Computed values

formula  space group  method  result
LaAcTh2As4  P2/m  r2SCAN+rVV10  nearest neighbours (Th–As) 2.99 Å; nearest neighbours (La–As) 3.11 Å; nearest neighbours (Ac–As) 3.14 Å
CrMnCoSi  F-43m  DFT (r2SCAN)  nearest neighbours (Cr–Co) 2.44 Å; nearest neighbours (Cr–Mn) 2.44 Å; nearest neighbours (Mn–Si) 2.44 Å
trigonal KNa5Bi2  No. 156  r2SCAN+rVV10  nearest neighbours (Na–Bi) 3.16 Å; nearest neighbours (Na–Na) 3.28 Å; nearest neighbours (K–Na) 3.37 Å
tetragonal ScTi3Cu2  No. 99  DFT (r2SCAN)  nearest neighbours (Ti–Cu) 2.64 Å; nearest neighbours (Sc–Cu) 2.85 Å
monoclinic Rb3Ce2UTe6  No. 12  r2SCAN+rVV10  nearest neighbours (U–Te) 3.19 Å; nearest neighbours (Ce–Te) 3.22 Å; nearest neighbours (Rb–Te) 3.64 Å
PrErCu2O2S2  P4mm  DFT (r2SCAN)  nearest neighbours (Er–O) 2.20 Å; nearest neighbours (Pr–O) 2.34 Å; nearest neighbours (Cu–S) 2.36 Å
orthorhombic Ca3BiSb  No. 59  r2SCAN+rVV10  nearest neighbours (Ca–Bi) 3.09 Å; nearest neighbours (Ca–Sb) 3.10 Å
orthorhombic In  No. 64  DFT (r2SCAN)  nearest neighbours (In–In) 2.86 Å
orthorhombic YRh3Si2  No. 74  DFT (r2SCAN)  nearest neighbours (Rh–Si) 2.40 Å; nearest neighbours (Y–Rh) 3.07 Å
orthorhombic CsLiZrS3  No. 63  DFT (r2SCAN)  nearest neighbours (Li–S) 2.33 Å; nearest neighbours (Zr–S) 2.60 Å; nearest neighbours (Cs–S) 3.51 Å
monoclinic NaCuCo2Cl6  No. 15  r2SCAN+U+rVV10  nearest neighbours (Cu–Cl) 2.23 Å; nearest neighbours (Co–Cl) 2.27 Å; nearest neighbours (Na–Cl) 2.70 Å
Y2RhIrAl  Imm2  DFT (r2SCAN)  nearest neighbours (Ir–Al) 2.52 Å; nearest neighbours (Rh–Al) 2.53 Å; nearest neighbours (Y–Rh) 2.95 Å
orthorhombic ZrRuSi  No. 62  DFT (r2SCAN)  nearest neighbours (Ru–Si) 2.43 Å; nearest neighbours (Zr–Si) 2.84 Å
rhombohedral FrAcS2  No. 166  r2SCAN+rVV10  nearest neighbours (Ac–S) 3.01 Å; nearest neighbours (Fr–S) 3.62 Å
orthorhombic CaAcSnN3  No. 59  DFT (r2SCAN)  nearest neighbours (Sn–N) 2.06 Å; nearest neighbours (Ca–N) 2.43 Å; nearest neighbours (Ac–N) 2.66 Å
YPdAu  I4mm  DFT (r2SCAN)  nearest neighbours (Pd–Au) 2.97 Å; nearest neighbours (Y–Au) 2.97 Å
cubic Ra2LaRuO6  No. 225  DFT (r2SCAN)  nearest neighbours (Ru–O) 1.96 Å; nearest neighbours (La–O) 2.36 Å; nearest neighbours (Ra–O) 3.06 Å
tetragonal Pd5ZnS  No. 123  DFT (r2SCAN)  nearest neighbours (Pd–S) 2.45 Å; nearest neighbours (Pd–Pd) 2.75 Å; nearest neighbours (Pd–Zn) 2.75 Å
Fe5Co6Al  Immm  DFT (r2SCAN)  nearest neighbours (Fe–Co) 2.44 Å; nearest neighbours (Co–Al) 2.48 Å
orthorhombic Ba3Ca(CN2)N2  No. 62  DFT (r2SCAN)  nearest neighbours (C–N) 1.23 Å; nearest neighbours (Ca–N) 2.42 Å; nearest neighbours (Ba–N) 2.67 Å
tetragonal TiTa3Fe4  No. 123  DFT (r2SCAN)  nearest neighbours (Ta–Fe) 2.62 Å; nearest neighbours (Ti–Fe) 2.62 Å
tetragonal Rb3PtH5  No. 127  DFT (r2SCAN)  nearest neighbours (Pt–H) 1.65 Å; nearest neighbours (Rb–H) 2.83 Å
tetragonal Sr2Eu2Sb2O  No. 139  r2SCAN+rVV10  nearest neighbours (Eu–O) 2.44 Å; nearest neighbours (Sr–O) 2.87 Å; nearest neighbours (Sr–Sb) 3.36 Å
monoclinic BaTa2O6  No. 12  DFT (r2SCAN)  nearest neighbours (Ta–O) 1.82 Å; nearest neighbours (Ba–O) 2.67 Å